First-principles data

Zn(iPr)2 adsorbed on bare Cu(111), associative (non-dissociative) adsorption at 0.67 nm⁻² / vdW-DF2 (remark: at best metastable, as a reacted form is lower in r2SCAN+rVV10) / shortest bond from adsorbate Zn to surface Cu: 2.69 Å